DFT results

Ca2Pd5Ga2Al in P4/mbm / r²SCAN / volume: 17.4 Å³ per atom